Computed values

1. orthorhombic Zr<sub>3</sub>Co<sub>3</sub>Zn<sub>2</sub>Hg (Amm2, No. 38), Pm-ordered, unlike-pair fraction 50%: HSE06 (remark: doubtful: it includes the strain energy of another functional's geometry) E<sub>rel</sub> (reference: Amm2 ordering, 33% unlike pairs) -53.72 meV per atom